TASK gives PtN2 (Pa-3) (+1.6% biaxial strain in the (001) plane, other dimensions held) a calculated electronic band gap of 1.50 eV.

SevenNet-l3i5 (machine-learned potential) gives Al5Ni3PtIr (P4mm) (remark: without LO-TO splitting) a highest phonon wavenumber at q = 0 (without LO–TO splitting) of 392 cm^-1.

vdW-DF-cx+U gives CdZnTe2 (R3m) (-3% biaxial strain in the (0001) plane, other dimensions held) a strain-induced change in total energy of 18.32 meV/atom and a mean biaxial stress (tension positive) of -3.347 GPa.

PBEsol predicts that GaY3O6 (Cmc21) (at 10 GPa) has an average volume per atom of 12.3 Å³/atom.

PBEsol+SOC predicts that Cd5V4O12 (C2/c) has a net magnetic moment μ of 0.29 Bohr magnetons per atom.

HSE06 predicts that SnCd2Pb2S5 (I4mm) (+1% biaxial strain in the (110) plane, other dimensions held) has a calculated electronic band gap of 0.73 eV.

PBEsol gives AlNiMoTa (F-43m) an average volume per atom of 14.5 Å³/atom.

HSE06+D3 gives InSeCl7 (P1) (at 2 GPa) a cell length a of 6.260 Å, a b-axis lattice constant of 8.093 Å, a cell length c of 9.640 Å, a density ρ of 3.110 g/cm^3, a mean NN distance of 2.256 Å and a shortest In–X distance (X in the first shell) of 2.307 Å.

r2SCAN gives Sc2MnTeO8 (Cmmm) (no spin) an energy difference ΔE with respect to the ferromagnetically initialised state of 1897 meV per Mn atom.

PET-OMAD-S+D3(BJ) (machine-learned potential) gives Te2O3F2 (P-1) (+3.6% uniaxial strain along [100]) an average volume per atom of 13.6 Å³/atom.

r2SCAN gives Mn2FePtNi2 (P4mm) an E_form of -0.30 eV atom⁻¹.

mBEEF gives CuPdV2 (P4/mmm) an average volume per atom of 13.0 Å³/atom.